tetragonal In2SbTe(001) slab (P4/mmm) | r²SCAN+rVV10 | surface energy σ 0.43 J m-2